First-principles data

With DFT (r2SCAN), we obtain for orthorhombic Tl2NpF6 (space group Cmcm) a calculated density of 8.05 g/cm^3, a decomposition energy (negative if stable) of -2 meV per atom and an E_coh of 4.64 eV/atom.
Calculations on TlAl(CO3)2 (space group R-3) with DFT (r2SCAN) yield a formation energy per atom of -1.85 eV/atom.